DFT results

With hybrid DFT (HSE06), we obtain for Sn<sub>3</sub>PbTe<sub>4</sub> (Pm-3m) (remark: without spin-orbit coupling) a theoretical band gap of 0.21 eV. Calculations on AuAgCuNa<sub>2</sub>KAs<sub>2</sub> (P-1) with DFT (r2SCAN) yield a theoretical band gap of 0.43 eV.